ωB97M-V//ωB97X-D3(BJ) predicts that the encounter complex of ReCl5 and SiH2 preceding the gas-phase insertion that yields Re(SiH2Cl)Cl4 (triplet electronic state) (remark: not checked against measurements; strong spin-orbit coupling is left out) has an enthalpy at 298 K relative to the separated reactants of -125.5 kJ/mol.
r2SCAN+rVV10//rev-vdW-DF2 gives the decomposition of surface-bound MoO2I2 to surface-bound MoO2I and I on Mo(110) with 10.7 coadsorbed Si atoms per nm² (simulation cell of 1.12 nm² in the surface plane) (remark: the same calculation in rev-vdW-DF2 missed its lab check on clean surfaces' barriers; no saddle, and the path may rise further; a reactant or product has no intact minimum) an energy of the proposed path's top relative to the gas-phase reactant of -3.91 eV.
RPBE at r2SCAN's lattice gives C on Al's site next to Y on Al's site in α-Al2O3 (R-3c) (charge +2, C1 symmetry) a mean distance from C to 3 O neighbours (for the defect's C) of 1.302 Å.
HSE06 predicts that interstitial O near the interface of Al2O3 on Ga-terminated GaAs(001) (8.1 Å into the GaAs from interface 2, the lower cation-terminated (001) face of GaAs against Al2O3, bonded to 1 As + 1 Ga at charge 0, bonded to 4 Ga at charge -2) (remark: one site in one model; a metastable level; this method missed its lab check) has a transition level above valence band of GaAs (-1/-2) of 0.21 eV, a transition level below conduction band of GaAs (-1/-2) of 1.04 eV, a transition level above valence band of amorphous Al2O3 (-1/-2) of 3.01 eV and a transition level below conduction band of amorphous Al2O3 (-1/-2) of 2.43 eV.